{"formula": "BiSeI", "sg": "Pnma", "xc": "r2SCAN+rVV10 shifted to the HSE06 gap", "refractive index at long wavelengths": 3.13, "electronic permittivity": 9.78, "refractive index at 589 nm": 3.71, "birefringence at long wavelengths": 0.333, "birefringence at 589 nm": 0.521, "onset of direct absorption at 1 per μm [eV]": 2.23}
{"formula": "In4 Pd1 Zr3", "sg": "No. 123", "xc": "r²SCAN", "interband ε2 (3 eV)": 15, "interband ε2 (5 eV)": 11}
{"formula": "Ag2 Ba6 Ir1 Pd1", "sg": "No. 146", "xc": "r²SCAN", "bulk modulus [GPa]": 21}
{"formula": "HfTi4Ru", "sg": "C2/m", "xc": "r²SCAN", "interband ε2 (0.5 eV)": 68, "interband ε2 (0.75 eV)": 45, "interband ε2 (1 eV)": 34, "interband ε2 (1.25 eV)": 28, "interband ε2 (1.5 eV)": 29, "interband ε2 (2 eV)": 27}
{"formula": "Pd2 S3", "sg": "No. 63", "xc": "r2SCAN+rVV10", "bulk modulus [GPa]": 38}
{"formula": "Ga1 Ir2 Nb1", "sg": "No. 139", "xc": "r²SCAN", "states at the Fermi level per eV per atom of its element (Ir 5d)": 0.19, "states at the Fermi level per eV per atom of its element (Nb 4d)": 0.41, "states at the Fermi level per eV per atom of its element (Ga 4s)": 0.005, "states at the Fermi level per eV per atom of its element (Ga 4p)": 0.089}
{"formula": "C6H12K2MnN8O16", "sg": "No. 2", "xc": "r2SCAN+U+rVV10", "bulk over shear modulus": 2.49, "longitudinal sound speed [km/s]": 4.60, "transverse sound speed [km/s]": 2.35, "mean sound speed [km/s]": 2.64, "Debye temperature [K]": 361, "minimum lattice thermal conductivity [W/(m K)]": 1.1}
{"formula": "LuVO4 (lutetium vanadate)", "sg": "No. 63", "xc": "r2SCAN+SOC", "valence spin splitting [meV]": 0.00, "valence spin splitting coefficient α [eV Å]": 0.00, "conduction spin splitting [meV]": 0.00, "conduction spin splitting coefficient α [eV Å]": 0.00}
{"formula": "α-Fe6Ga5", "xc": "r²SCAN", "elastic constant (C46) [GPa]": 2.2}
{"formula": "Ag1 Ba8 Bi5", "sg": "No. 82", "xc": "r2SCAN+rVV10 shifted to the HSE06 gap", "computed onset above band gap [eV]": 0.10, "onset of direct absorption at 10 per μm [eV]": 1.45, "direct absorption at 589 nm [per μm]": 33, "efficiency of an ideal solar cell 0.5 μm thick by direct absorption [%]": 29.5}
{"formula": "Sr2Pt2In", "sg": "Immm", "xc": "r²SCAN", "nearest neighbours (Pt–In) [Å]": 2.75, "nearest neighbours (Sr–Pt) [Å]": 3.24}
{"formula": "La2Pd4Au2Ge", "sg": "I4/mmm", "xc": "r²SCAN", "colour CIELAB (L*)": 75, "colour CIELAB (a*)": 6, "colour CIELAB (b*)": 4, "colour CIELAB (C*)": 7}
{"formula": "Au1 Mg3 Zn2", "sg": "No. 65", "xc": "r²SCAN", "reflectance (450 nm) [%]": 81, "reflectance (550 nm) [%]": 89, "reflectance (633 nm) [%]": 89, "reflectance (650 nm) [%]": 89}
{"formula": "C3H6BiI2NS2", "sg": "C2/c", "xc": "HSE", "computed least direct gap [eV]": 3.44, "computed band gap with spin-orbit coupling [eV]": 2.53, "computed least direct gap with spin-orbit coupling [eV]": 2.58}
{"formula": "Mn3Fe2Ge3O12 garnet", "xc": "r2SCAN+U", "mean Bader basin volume (Mn) [Å³]": 10.2, "mean Bader basin volume (Fe) [Å³]": 7.4, "mean Bader basin volume (Ge) [Å³]": 7.8, "mean Bader basin volume (O) [Å³]": 12.7}
{"formula": "Fe2 I8 Na1 Rb1", "sg": "No. 147", "xc": "r2SCAN+U+rVV10", "nearest neighbours (Fe–I) [Å]": 2.55, "nearest neighbours (Na–I) [Å]": 3.14, "nearest neighbours (Rb–I) [Å]": 4.17}
{"formula": "Cl4 In2 Na1 Tl1", "sg": "No. 10", "xc": "r2SCAN+rVV10", "hole mass (at 16° from [101]) [m_e]": 0.33, "hole mass (at 16° from [10−1]) [m_e]": 0.42, "hole mass (along b) [m_e]": 0.47}
{"formula": "Br6 Ca1 K2 Mn1", "sg": "No. 148", "xc": "r2SCAN+U+rVV10", "electron mass (in the ab plane) [m_e]": 5.5}
{"formula": "Br12 Rh1 Tb7", "sg": "No. 148", "xc": "r2SCAN+rVV10", "elastic constant (C11) [GPa]": 44.3, "elastic constant (C12) [GPa]": 13.6, "elastic constant (C13) [GPa]": 12.0, "elastic constant (C33) [GPa]": 18.3, "elastic constant (C44) [GPa]": 16.9, "elastic constant (C14) [GPa]": 7.2}
{"formula": "YMgAl", "sg": "Imma", "xc": "r²SCAN", "nearest neighbours (Mg–Mg) [Å]": 2.85, "nearest neighbours (Mg–Al) [Å]": 2.89, "nearest neighbours (Y–Al) [Å]": 3.35}
{"formula": "Au3 Mg2", "sg": "No. 43", "xc": "r²SCAN", "permittivity at 633 nm (ε1)": -16, "permittivity at 633 nm (ε2)": 21}
{"formula": "LiFePtO4", "sg": "Imma", "xc": "r2SCAN+U", "bulk modulus [GPa]": 121}
{"formula": "Cu1 Mg30 O32 Sr1", "sg": "No. 123", "xc": "r2SCAN+U", "electrons per atom (filled shells, Cu 3d)": 9.2, "band centre from the valence band top (filled shells, Cu 3d) [eV]": -3.57, "electrons per atom (filled shells, O 2p)": 5.5, "band centre from the valence band top (filled shells, O 2p) [eV]": -2.56}
{"formula": "Al1 Fe2 Mn1", "sg": "No. 71", "xc": "r²SCAN", "plasma frequency [eV]": 2.33, "rms Fermi velocity [×10⁵ m/s]": 2.14, "resistivity times mean free path [×10⁻¹⁶ Ω m²]": 20.6, "lowest plasma frequency [eV]": 1.41, "highest plasma frequency [eV]": 3.12, "resistivity times mean free path along best axis [×10⁻¹⁶ Ω m²]": 12.3}